With HISS, we obtain for Au on Si's site near the interface of SiO2 on Si0.75Ge0.25(001) strained to Si (3.6 Å into the Si0.75Ge0.25 from interface 1) (remark: one site in one model; one charge is only metastable) a thermodynamic charge transition level ε(+1/0) referenced to the Si0.75Ge0.25 valence band maximum of -0.05 eV and a thermodynamic charge transition level ε(-1/-2) referenced to the Si0.75Ge0.25 valence band maximum of 1.51 eV.